DFT results

compound; theory; remark; thermodynamic threshold energy at 0 K [eV]
gas-phase dissociative electron attachment e⁻ + Sb(NMe2) → Sb + NMe2⁻; B2GP-PLYP-D3(BJ)//ωB97X-D3(BJ); "not checked against measurements; a ground state's spin is unsure"; 1.44